{"formula": "ScSbSe", "sg": "P4/nmm", "xc": "r²SCAN", "minimum scandium–selenium bond distance d_min [Å]": 2.72, "distance between nearest antimony atoms [Å]": 2.96}
{"formula": "YP2", "sg": "P21/c", "xc": "r²SCAN", "distance between nearest phosphorus atoms [Å]": 2.22, "minimum yttrium–phosphorus bond distance d_min [Å]": 2.82}
{"formula": "CaYAg2", "sg": "P4/mmm", "xc": "r²SCAN", "minimum calcium–silver bond distance d_min [Å]": 3.15, "minimum yttrium–silver bond distance d_min [Å]": 3.15}
{"formula": "Zn₂Ga₅Al₂", "sg": "Ima2", "xc": "r²SCAN", "minimum zinc–gallium bond distance d_min [Å]": 2.61, "minimum gallium–aluminum bond distance d_min [Å]": 2.66, "distance between nearest gallium atoms [Å]": 2.66}